First-principles data

According to r2SCAN, Zr5Ni4Al in P4/m (r2SCAN structure) has a ⟨v$_F$⟩ of 2.96 ×10⁵ m/s.
According to LAK, BaZn2Sn2 in P4/nmm (r2SCAN structure) has a ⟨v$_F$⟩ of 10.6 ×10⁵ m/s.
According to r2SCAN, AuLuGe in P6$_3$mc, no. 186 (structure optimized with r2SCAN) has a ⟨v$_F$⟩ of 4.45 ×10⁵ m/s.
According to r2SCAN, Ga$_2$Mg$_5$ in Ibam, no. 72 (r2SCAN-optimized geometry with lattice parameters c < a < b) has a ⟨v$_F$⟩ of 8.31 ×10⁵ m/s.